Q: What does MS0 give for a (001)-oriented BaSnS₃ surface (No. 62) (21.8 Å thick film)?
A: The ionization potential is 5.00 eV.